With HISS+SOC, we obtain for the (110) surface of YMoN3 (P21/m) (8.9 Å film) an electron affinity (EA) of 3.50 eV.

With DFT-HSE06, we obtain for a (010)-oriented surface of MgCdSSe (Pmc21, No. 26) (21.5-Å-thick slab) an electron affinity (EA) of 4.02 eV.

Calculations on an atomically thin sheet of Ge2PtSe2Te2 (C2/m, No. 12) (1L) with TASK yield an electron affinity (EA) of 4.32 eV.

With DFT-HSE06, we obtain for a (010)-oriented surface of NbVO5 (P21/m, No. 11) (5.5-Å-thick slab) an electron affinity (EA) of 4.42 eV.

Calculations on the (010) surface of Ga2Ge2O7 (P21/c) (4.9 Å film) with DFT-r2SCAN yield an electron affinity (EA) of 5.27 eV.

With HISS+SOC, we obtain for a (11-20)-oriented surface of HgAlSCl (P3m1, No. 156) (3.6-Å-thick slab) an electron affinity (EA) of 2.50 eV.

With DFT-r2SCAN, we obtain for a (010)-oriented surface of Mg2CdHgSe4 (Cm, No. 8) (10.7-Å-thick slab) an electron affinity (EA) of 4.11 eV.

With DFT-PBEsol, we obtain for an atomically thin sheet of In2Ga4Te3S3 (remark: doubtful) an electron affinity (EA) of 4.16 eV.